Calculated properties

Y<sub>2</sub>InN<sub>3</sub> (P-3m1, No. 164)
functional: TPSS
computed direct gap E<sub>g</sub>,dir: 2.022 eV